Compound & Space group & System & expt. & Functional & Remark & Result \\
\hline
hexagonal LuZrCu2Ga2 & P-6m2, hexagonal & - & - & BEEF-vdW & - & volume 18 Å³/atom \\
Sr2Zn4InGaGe2 & Amm2 & - & - & HSE06 hybrid DFT & without LO-TO splitting & highest zone-center phonon 224 cm-1 \\
cubic ZnIn2Se4 & Fd-3m, cubic & - & - & WC & doubtful: it includes the strain energy of another functional's geometry & formation energy -0.5 eV/atom \\
tetragonal SrRuO3 & I4/mcm, tetragonal & biaxially strained by +0.5% in the (110) plane & unstrained SrRuO3 (perovskite, Pnma): ordered moment = 1.4 μB (for Ru, neutron diffraction) & TASK & - & density of states within about 0.2 eV of the Fermi level 0.273 states/eV per atom; spin polarisation near the Fermi level -70.38 %; largest spin moment on one atom 1.548 μB \\